Computed values

PBEsol predicts that B substituting for Ta in an off-center position in hexagonal Si2Ta (P6222) (remark: not checked against measurements; only metastable, as the same atoms are lower as a pair) has a formation energy relative to that of B's most stable site (extreme Si-rich limit, where a native defect costs no energy) of 0.60 eV.